First-principles data

Compound	Space group	System	Functional	Volume [Å³ per atom]
tetragonal Ruddlesden-Popper Sr3Hf2O7	I4/mmm	at 1.5 GPa	PET-OMat-S (machine-learned potential)	14.8
monoclinic Pt4S3Se3Te2	Pm	+0.8% [010] uniaxial strain	GGA-PBEsol	20.5